Simulation summary

Within r²SCAN, SrPt3B (P4mm) (on the lattice of CaPt3B) is found to have an average nearest-neighbour interatomic distance of 2.274 angstrom and a mean bond length between the Sr site and its 16 nearest neighbours of 3.103 angstrom.

Within r²SCAN+D3(BJ), TiNbTe (titanium niobium telluride) (P4/nmm, no. 129) (at the lattice parameters of TiNbSe) is found to have an average nearest-neighbour interatomic distance of 2.734 angstrom and a mean bond length between the Te site and its 5 nearest neighbours of 2.744 angstrom.

Within PBEsol, wurtzite MgSe (P63mc, no. 186) ([1-100] axis strained by -2.25%, remaining dimensions unchanged) is found to have an average nearest-neighbour interatomic distance of 2.546 angstrom, a shortest Se–neighbor distance in the first coordination shell of 2.546 angstrom and a d_max from Se to its first coordination shell of 2.559 angstrom.

Within HSE06, CsRbNiC2 (cesium rubidium nickel carbide) (P-6m2, no. 187) (at the lattice parameters of CsRbPtC2) is found to have an average nearest-neighbour interatomic distance of 2.209 angstrom and a mean bond length between the Ni site and its 2 nearest neighbours of 1.970 angstrom.